Simulation summary

Y11PtF36 (P1)
functional: DFT-r2SCAN
formation energy: -4.16 eV per atom